Calculated properties

DFT-PBEsol gives FeOsP2 (P21/m) a mean bond length between the Os site and its 12 nearest neighbours of 2.660 Å.